First-principles data

r2SCAN+rVV10 run on Ge(100)-(2×1), with one OH and one H on each dimer, and every OH on the same side of the row, N atom (in C11H24HfN3; bonded to 2 C and Hf; accepting an H bond from O; one of 2 alike) of reacted HfCp(NMe2)3 (turned into C11H24HfN3 (with H from the slab, on O)), coverage 0.78 per nm² (remark: other products may be lower) finished: minimum bond distance r_min(N–C) = 1.45 angstrom, maximum N–C bond length = 1.46 angstrom, internuclear distance of the nitrogen-hafnium bond = 2.17 angstrom, H-to-acceptor distance in the hydrogen bond received from oxygen = 1.77 angstrom, vertical position with respect to the top non-H surface atom prior to adsorption = 1.2 angstrom
RPBE//rev-vdW-DF2 run on Ir(C2H4)2Cp adsorbed on Ir(211) precovered with 7.7 CO per nm², 1.82 nm² cell (remark: the same calculation in rev-vdW-DF2 missed its lab check on clean surfaces) finished: formation energy (against Ir(C2H4)2Cp(g)) = 1.96 eV
r2SCAN molecular dynamics run on (100)-oriented molybdenum with 5.1 × 10¹⁴ nitrogen atoms/cm² added to its bare surface, recoil ejection of Mo from the surface, kick along the outward normal to the Mo atom, which has 9 Mo-Mo and 2 Mo-N bonds to the surface and lies 0.44 Å below the highest atom, 0.79 nm² cell at 0 K, one trajectory after a recoil of 7.589 eV finished: PE gain (t = 188.15 fs) = 6.76 eV, PE gain (t = 261.13 fs) = 6.93 eV
DFT (PBEsol) run on Si(100)-(2×1), with one NH2 and one H on each dimer, and every NH2 on the same side of the row, band of the C-H stretch of CH2 bonded to C and N (the lower in wavenumber of 2 such; 3 modes per cell) at the reacting site after the step N-H* + Hf(NEtMe)4 → N-Hf(NEtMe)3* + HNEtMe, 1.2 nm² cell (remark: the product may have lower forms) finished: intensity-weighted band center in the harmonic approximation = 2826 cm^-1
PBE0-D3(BJ)/SMD//B3LYP-D4 run on SiF3-CH2OH cluster (modelling a low-k film, as deposited or after a plasma) undergoing Si-C bond cleavage by HF in water, 3 further explicit waters, etchant at 1 mol/L, associative path (remark: this method missed its lab check) finished: Gibbs energy of activation at 25 °C taken as the largest increase from the reactants or any preceding minimum = 120.6 kJ/mol, log10 of the Eyring rate constant per bond (s⁻¹) at 25 °C and 1 M etchant = -8.3
HSE06-D3(BJ)//r2SCAN+rVV10 run on H-covered GaP(001)-2×2, reaction Ga(C2H5)3(g) + H* → Ga(C2H5)2* + C2H6(g) (exchange with a surface group; the molecule's C atom bonds to the surface group's H atom, and the rest of the molecule stays on the surface) at a surface P atom, one H on each dimer, 1.18 nm² cell (remark: not checked against measurements) finished: activation energy with respect to the adsorbed reactant = 0.87 eV, transition-state energy relative to the separated reactants = -0.54 eV, reverse reaction barrier relative to the adsorbed product state = 1.15 eV
r2SCAN with semicore states run on amorphous In-Zn oxide (In:Zn = 1:3), O atom (bonded to 4 Zn at 1.90 to 2.07 Å), defect-free, quenched sample 5 (remark: such values missed their lab check; a learned potential made the glass; the sign means little, as η is near 1) finished: ¹⁷O quadrupole coupling C_Q (eQV_zz/h) = 2.00 MHz
RPBE//rev-vdW-DF2 run on AlCl3 adsorbed on the Sc-precovered (10.3 nm⁻²), Al/Sc-terminated (111) surface of Al3Sc, 1.16 nm² cell (remark: the same calculation in rev-vdW-DF2 missed its lab check on clean surfaces; the program warned about an electronic state; an adsorbed state may be short-lived; it may split as it lands) finished: E_ads (negative if bound) = -3.57 eV, change in adsorption energy relative to the clean surface (positive = weaker binding) = -2.66 eV
r2SCAN+rVV10 run on clean (10-10) surface of wurtzite ZnO, surface O atom (bonded to H and 3 Zn; level with the adsorbate-free surface's top heavy atom) beside reacted hexafluoroacetylacetone (enol) (split into C5HF6O2 (on Zn) and H (on O)), coverage 0.75 per nm² (remark: other products may be lower) finished: internuclear distance of the oxygen-hydrogen bond = 0.97 angstrom, minimum bond distance r_min(O–Zn) = 2.04 angstrom, maximum O–Zn bond length = 2.06 angstrom
DFT (PBEsol) run on Pd monomer on Nb(110) (remark: the same calculation in r2SCAN+rVV10 missed its lab check on metal adatoms) finished: adatom adsorption energy, E_ads = E(slab+atom) − E(slab) − E(atom) = -4.985 eV
ωB97M-V//r2SCAN+rVV10 run on hydroxylated hexagonal La2O3(0001) surface with 10.0 OH/nm², reaction O-H* + O-AlMeCl* → (O)2AlCl* + CH4 (later ligand exchange; following O-H* + AlMe2Cl → O-AlMeCl* + CH4; the grafted Al is bonded to one O and one OH of the surface), 1.20 nm² cell (remark: not checked against measurements; includes a rearrangement after desorption) finished: desorption energy of the volatile product = -0.29 eV
RPBE//r2SCAN+rVV10 run on Si0.5Ge0.5(100) p(2×2) buckled-dimer surface with 13.1 H atoms nm⁻² adsorbed on the initially clean surface, reaction H(g) → H(surface), 1.23 nm² cell (remark: r2SCAN+rVV10 missed its lab check on metals; a rebuilt layer, which a real surface needn't reach; one random arrangement of the alloy) finished: mean ΔE_rxn from zero up to this coverage = -2.54 eV